DFT results

vitreous Na2Si2O5, one Ar atom, at one cell's bottleneck, in a ring of 2 Na, 4 Si and 6 O atoms, centred 2.13 Å from the nearest atom of the undisturbed glass, closest contact Ar to Na 2.53 Å / transition-state theory on r2SCAN+rVV10 (remark: not checked against measurements; a learned potential made the glass; bonds of the glass change; uncertain by an order of magnitude or more; a real film may be far more permeable) / log_10 of the 25 °C dilute-gas permeability through that cell, expressed in mol s⁻¹ m⁻¹ Pa⁻¹ -42.2 / log_10 of the 200 °C dilute-gas permeability through that cell, expressed in mol s⁻¹ m⁻¹ Pa⁻¹ -31.8 / log_10 of the 400 °C dilute-gas permeability through that cell, expressed in mol s⁻¹ m⁻¹ Pa⁻¹ -26.5
carbon on oxygen's site with extra fluorine near the interface of amorphous SiO2 on amorphous InGaZnO4, model 2, 3.7 angstroms inside the InGaZnO4 (amorphous) from interface 1 / r2SCAN (remark: one site in one model; includes a wider rearrangement of the stack; an unsure charge correction; not checked against measurements) / F binding energy relative to interstitial F 7.0 Å into a-InGaZnO4, positive if bound, EF at the VBM of a-InGaZnO4 1.73 eV / E_bind (> 0 if bound) relative to interstitial F 7.0 Å into amorphous InGaZnO4, EF at mid-gap (a-InGaZnO4) 1.73 eV / E_bind (> 0 if bound) relative to interstitial F 7.0 Å into amorphous InGaZnO4, EF at CBM (a-InGaZnO4) 1.73 eV
α-Al2O3, zinc incorporated on the aluminum sublattice next to carbon incorporated on the aluminum sublattice, charge +2, spin 1, about C1 symmetry, nucleus: O with 4 Al at 1.86 to 2.03 Å, 2.54 Å from the atom with the most spin / HSE06 / net p-electron spin within the atom's projector augmented-wave sphere 0.071 electrons
IrAl (CsCl prototype), Σ5 (310)[001] symmetric tilt GB, W on Ir site, 1 solute atom per 0.85 nm² / r2SCAN (remark: not checked against measurements) / energy change on moving the solute from a substitutional site in bulk IrAl to the most stable segregation site -0.42 eV
isolated Co adatom at the A step of stepped Mg(0001) (square microfacet) / transition-state theory on PBEsol with r2SCAN+rVV10's prefactor (remark: the same calculation in r2SCAN+rVV10 missed its lab check on barriers; the adatom is metastable, as it's lower once it enters or rearranges the surface) / hop-over (roll-over) step-descent rate per path at 25 °C 170 s⁻¹ / hop-over (roll-over) step-descent rate per path at 100 °C 19000 s⁻¹ / hop-over (roll-over) step-descent rate per path at 250 °C 4.3e+06 s⁻¹ / hop-over (roll-over) step-descent rate per path at 400 °C 8.8e+07 s⁻¹
amorphous gallium-zinc oxide (5:1 Ga:Zn), O atom (bonded to 2 Ga and 1 Zn; 2.42 Å from the defect) at interstitial H (charge +1; as a hydroxyl; nearest metals Ga at 2.5 Å, Ga at 2.5 Å, Ga at 2.8 Å, Zn at 3.1 Å and Zn at 3.3 Å) / r2SCAN (remark: not checked against measurements; a learned potential made the glass; without the cell's charged background, about 0.2 eV higher per unit of positive charge; with the core hole its sign may differ) / initial-state O 1s core-level binding energy shift relative to the O average in the defect-free film -0.23 eV / initial-state oxygen 1s core-electron binding energy minus that of the same atom without the defect 0.17 eV
zinc-blende GaP [F-43m], Tc on Ga's site, charge -1, spin 1/2, about C3v symmetry, nucleus: Ga with 4 P at 2.34 to 2.37 Å, 3.93 Å from the atom with the most spin, mean of 3 alike / DD-PBE0 on HSE06 geometries / spin-up minus spin-down electron count in the atom's Voronoi cell 0.035 electrons
zinc blende AsGa [F-43m, no. 216], diffusion of the Se_As-V_As complex, path: the lowest for long-range travel, charge -2 / PBEsol (remark: a rival form or path lies close; the same calculation in r2SCAN missed its lab check) / migration volume ΔVm = ∂Em/∂P -9.7 Å3 / biaxial strain sensitivity of the activation energy for migration, (001) plane, tension positive, signed minimum over orientations -35 meV/% / dE_m/dε for in-plane biaxial strain, (001) plane (ε > 0 in tension, max. over orientations) 120 meV/% / min. dE_m/dε over orientations (uniaxial stress ∥ [110], tensile ε > 0) -92 meV/% / largest (most positive) strain coefficient of the migration energy among orientations, under uniaxial tension along [110] 142 meV/%
C diffusion in the Ru bulk / RPBE (remark: the same calculation in r2SCAN missed its lab check) / sum of migration energy and any defect formation energy 1.39 eV
bare rutile TiO2(110), Al atom (in C2H6Al; bonded to 2 C, and to 2 O of the surface) of the adsorbed product of the step AlMe3 → AlMe2* + Me*, coverage 0.87 per nm² / PBEsol ΔSCF on r2SCAN+rVV10 geometries (remark: not checked against measurements; the product may have lower forms) / Al 2p3/2 binding energy shift relative to Al bonded to 3 C in gas-phase trimethylaluminum -0.94 eV
cyclo[CCCH2CHCHCHCHCH] adsorbed on Al/Cu-terminated θ-CuAl2(101) / r2SCAN+rVV10//rev-vdW-DF2 (remark: the same calculation in rev-vdW-DF2 missed its lab check) / E_form using CH4 gas and H2 gas as references 10.36 eV
hydroxylated α-cristobalite SiO2(101) (single silanols, 4.9 OH/nm²), reaction O-H* + Si(OEt)4 + H2O → O-Si(OEt)3* + EtOH + H2O (first ligand exchange), 1.63 nm² surface cell / r2SCAN+rVV10 / H-O distance at the transition state (a bond that the reaction forms, shorter of two) 1.12 Å / H-O distance at the transition state (a bond that the reaction forms, longer of two) 1.24 Å / saddle-point distance R(Si···O) of the bond formed in the reaction 1.91 Å / interatomic O-H distance at the TS for the shorter of two bonds that break 1.17 Å / transition-state O-H bond length, longer of the two bonds broken 1.33 Å / saddle-point distance R(Si···O) of the bond broken in the reaction 1.75 Å
perovskite modification of PbTiO3, (110) film at -2% biaxial strain, space group Pm, pseudocubic axes a ≤ b, single domain at 0 K and fixed strain / PBEsol (remark: the same calculation in r2SCAN+rVV10 missed its lab check; the cell is polar, so this may be a frozen ferroelectric's response) / static relative permittivity εr (lowest principal value) 33.5 / principal static dielectric constant ε2 (ε1 ≤ ε2 ≤ ε3) 159 / largest principal component of the total (electronic + ionic) static dielectric tensor 290
B–N bond rupture of B(NH2)2–NHB(NH2)2, a boron nitride cluster model, by water-solvated OH⁻, 3 additional explicit water molecules, 1 M etchant, associative mechanism / ωB97M-V/SMD//B3LYP-D4 (remark: this method missed its lab check) / free energy of activation ΔG_act (25 °C, max. rise from reactants or any prior minimum) 97.1 kJ mol⁻¹ / log10(k_Eyring/s⁻¹) per bond at 25 °C with 1 mol/L etchant -4.2 / Eyring log(k2/M⁻¹ s⁻¹) per bond at 25 °C and infinite dilution -4.2
C [Fd-3m, no. 227], gold substitutional, total magnetic moment 2 μB for q = -1 and 1 μB for q = -2 / HSE06 / offset ΔQ of the potential energy curve minima for charge states -1 and -2 1.22 amu^½ Å / max. atomic displacement, -1/-2 0.08 Å
a P vacancy near the interface of Al2O3 on In-terminated InP(001), 1.9 Å into the InP from interface 2, the lower cation-terminated (001) face of InP against Al2O3, at a site bonded to 4 In, Fermi level at the VBM of InP, against black P / HSE06 (remark: one site in one model; not checked against measurements) / E^f (q = -1) 3.75 eV / E^f (q = -2) 5.55 eV / E^f (q = -3) 7.31 eV
a Ga vacancy near the interface of pseudomorphic Al0.25Ga0.75N on GaN(0001), 4.2 Å into the GaN from interface 2, the N face, (000-1), of GaN against Al0.25Ga0.75N, at a site bonded to 4 N / HSE06 (remark: one site in one model) / net spin moment of the cell at charge -3 0.00 μB / R_min(N-N) across the vacancy (charge -3) 3.49 Å
WCl5 adsorbate on bixbyite In2O3(111) bearing 3.4 bridging F per nm² from fluorination, undissociated, 0.56 molecules/nm² / r2SCAN+rVV10 (remark: partly dissociated, with a bond stretched by over 18%; the gap nearly closes, so it's sensitive to the cell and method; a bond of the surface opens) / length of the shortest adsorbate-to-surface Cl-In bond 2.54 Å / length of the shortest adsorbate-to-surface W-O bond 1.75 Å / largest change in W-Cl bond length on adsorption 0.549 Å
CH3CH2I* → CH2CH2I* + H* on Rh(111) precovered with 3.0 CH2CHCH2/nm², 1.01 nm² surface supercell / rev-vdW-DF2 / C-H separation at the saddle point for the dissociating bond 1.55 Å / absolute value of the transition-state imaginary frequency, frozen slab 954 cm-1 / transition-state net Bader charge of the adsorbate 0.02 e / change in forward activation energy on including zero-point energy -0.14 eV
monoclinic Ga2O3, vanadium incorporated on the gallium sublattice, at the Ga site with 4 O neighbors (average distance 1.84 Å), spin moment 0 μB in the +2 charge state and 1 μB in the +1 charge state, with the +1 charge state in a metastable structure / DD-r2SCAN (remark: such barriers missed their lab check, and real ones can be far lower) / ΔEb for electron capture, q = +2 (classical, from potential energy curves along the configuration coordinate) 0.58 eV / nonradiative electron capture barrier in the Marcus approximation, charge state +2 before capture 0.58 eV
reaction AlH(N(CH3)3)* → AlH* + N(CH3)3* on Al-terminated D023-ZrAl3(110) / rev-vdW-DF2 / Al-N separation at the saddle point for the dissociating bond 3.14 Å / absolute value of the transition-state imaginary frequency, frozen slab 56 cm-1 / transition-state net Bader charge of the adsorbate -0.13 e / change in forward activation energy on including zero-point energy -0.05 eV
(2×1)-reconstructed Si(100) surface with one Si–NH2 and one Si–H per dimer, all Si–NH2 on the same side of the row, surface N atom (bonded to 2 H and Si, and to In of the adsorbate; 0.1 Å below the adsorbate-free surface's top heavy atom) beside the adsorbed product of the step N-H* + InMe3 → N-InMe2* + CH4, surface coverage 0.85 nm⁻² / r2SCAN ΔSCF on r2SCAN+rVV10 geometries (remark: its lab check passed, but had no case like this; the product may have lower forms) / EB(N 1s) (adsorbate-free surface E_vac = 0, calibrated to one experimental line) 403.31 eV
alpha-GaN, tantalum at an interstitial site, q = +3, w/o free-carrier scattering, directional avg. / r2SCAN + T-matrix and Boltzmann transport (remark: this method missed its lab check on dopants that give free carriers; the defect's scattering is probably a little low) / critical defect concentration for a 10% drop in κL at 300 K 1.1e+18 cm^-3 / critical defect concentration for a 50% drop in κL at 300 K 1.7e+19 cm^-3
wurtzite-phase ZnO(0001) ALD starting surface with 5.6 bridging hydroxyls (OH) per nm², reaction O-H* + Ga(NMe2)3 → O-Ga(NMe2)2* + HNMe2 (first ligand exchange), surface cell area 1.08 nm² / RPBE//r2SCAN+rVV10 (remark: not checked against measurements; a more strongly bound state lies off this path; the polar slab has an unscreened field) / energy of adsorption before reaction, with negative values for bound states -0.41 eV
ferroelectric Pca2_1 Hf0.5Zr0.5O2(111) film sandwiched between Ru(0001) electrodes under short-circuit conditions, 6 cation planes thick, ordered alloy, hcp Ru strained to fit the film, abrupt single-domain model, polarization counted from cubic fluorite, with Zr in place of all the outermost cations at its top interface, polarized toward the top interface, at the interface that the polarization points away from / r2SCAN+rVV10 (remark: not checked against measurements) / N_contacts/A for Hf(film)–Ru(electrode) 15.5 per nm² / min. contact length (film Hf to electrode Ru) 3.00 Å / average Hf(film)–Ru(electrode) contact distance 3.43 Å
NV [P-6m2, no. 187], tin incorporated on the nitrogen sublattice / optB86b-vdW on r2SCAN geometries (remark: not checked against measurements) / dissolution energy of Sn with bulk Sn and N2 as reference states 12.50 eV
amorphous gallium-zinc oxide (2:1 Ga:Zn), H atom (neighbours Ga at 1.65 Å (which has 3 O), Ga at 1.90 Å (4 O); nearest O at 2.45 and 2.47 Å) at an O vacancy holding one H (charge -1; as H on metal; the missing O was bonded to 2 Ga and 2 Zn; nearest metals Ga at 1.6 Å, Ga at 2.1 Å, Zn at 2.4 Å, Zn at 3.3 Å and Zn at 3.4 Å) / r2SCAN (remark: such values missed their lab check, which had only other elements; a learned potential made the glass; metals trap two of the electrons; includes a lasting rearrangement of the glass) / C_Q(²H) 0.062 MHz / quadrupolar asymmetry 0.27
amorphous indium-gallium oxide (1:1 In:Ga), O atom (of a hydroxyl; neighbours Ga at 1.83 Å (which has 4 O), In at 2.16 Å (6 O), In at 2.26 Å (7 O); H at 1.110 Å; 1.11 Å from the defect) at interstitial H (charge +1; as a hydroxyl; nearest metals Ga at 2.4 Å, Ga at 2.5 Å, In at 2.6 Å, In at 2.6 Å and In at 2.7 Å) / HSE06 ΔSCF on r2SCAN geometries (remark: a learned potential made the glass; without the cell's charged background, about 0.2 eV higher per unit of positive charge) / O 1s binding energy relative to the average for oxygen in the defect-free film 0.79 eV
C-doped m-ZrO2 (P21/c), 1.56% of anion sites substituted, with 1.56% compensating O vacancies, Zr32CO62 cell at its equilibrium lattice parameters / HSE06 (remark: not checked against measurements) / mean electronic dielectric constant 4.62
O vacancy with added NH near the interface of nitrided SiO2 on the polar faces of 4H-SiC, depth 0.9 Å in the nitrided amorphous SiO2 from interface 1 with the Si-face (0001) 4H-SiC / HSE06 (remark: one site in one model; the passivant doesn't stay bonded at the defect; includes a wider rearrangement of the stack; not checked against measurements) / binding energy with respect to a gas-phase NH radical, positive when bound, with charge q = 0 before and after 6.46 eV / binding energy (positive if bound) relative to a free NH radical (Fermi level at mid-gap of 4H-SiC) 6.46 eV / binding energy (positive if bound) relative to a free NH radical (Fermi level at the CBM of 4H-SiC) 6.46 eV
2H-MoTe2 (P63/mmc) with Ta on 2% of the Mo sites (2.6×10²⁰ cm⁻³), bulk layered crystal, periodic array of neutral dopants, at the undoped r2SCAN+rVV10 lattice, no spin-orbit coupling / LAK on r2SCAN+rVV10 geometries (remark: the same calculation in HSE06 missed its lab check) / m_opt,c of the pristine host under rigid-band hole doping to the same carrier concentration 1.71 m₀ / rigid-band basal-plane (⊥ c) hole optical mass of the dopant-free host at the same carrier concentration 0.971 m₀
a shorted capacitor of wurtzite AlN (0001) between Ti-ended TiN(111) electrodes, 8 cation planes thick, rock-salt TiN strained to fit the film, abrupt single-domain model, with 1 N added for each outermost cation at its top interface, at the bottom electrode / PBEsol with a finer k-mesh on r2SCAN+rVV10 geometries (remark: the same calculation in r2SCAN+rVV10 missed its lab check; an electrode reconstructed; includes any change in the interface's bonding) / ΔΦB for electrons (P away from electrode − P toward electrode) -0.34 eV